First-principles data

| formula | space group | functional | remark | magnetic moment [μB/atom] |
|---|---|---|---|---|
| Ni4CoY | P-6m2 | r2SCAN meta-GGA | the magnetic order is undecided | 0.53 |
| CsLuCdTe3 | Cmcm | r2SCAN+rVV10 | - | 0.00 |